First-principles data

- D019 Fe3Ge (space group P63/mmc), -3.6% biaxial strain in the (0001) plane: PBEsol average in-plane stress (tensile positive) -15.65 GPa